{"compound": "Mo2WMn6Pt3", "space_group": "C2/m, monoclinic", "method": "SOGGA11", "remark": "doubtful: it includes the strain energy of another functional's geometry", "formation energy referenced to the P4/mmm phases of MoMn2Pt and WMn2Pt [meV per atom]": 0.136}